According to PBEsol ΔSCF on r²SCAN+rVV10 geometries, a C atom (in CH3; bonded to 3 H, and to 3 W of the surface; one of 2 alike) of reacted GaMe3 (split into CH3Ga (on W) and 2 × CH3 (on W)) on bare W(110) (coverage 0.88 per nm²) (remark: not checked against measurements; other products may be lower) has a ΔBE(C 1s) vs. C bonded to 3 H and Ga in GaMe3(g) (adsorbate-free surface work function added) of -0.27 eV.